crystal & symmetry & theory & absorptive part of the interband relative permittivity at 3 eV & absorptive part of the interband relative permittivity at 5 eV \\
\hline
Y-Ni-Pd compound Y$_{2}$NiPd & P2$_{1}$/m & r2SCAN meta-GGA & 9.9 & 6.2 \\
tungsten iron boride WFeB$_{2}$ & Amm2 & r2SCAN meta-GGA & 13 & 12 \\
titanium gallium carbide Ti$_{2}$GaC & R-3m & r2SCAN meta-GGA & 17 & 11 \\
zirconium oxide Zr$_{3}$O$_{2}$ & R-3c & r2SCAN meta-GGA & 13 & 8.1 \\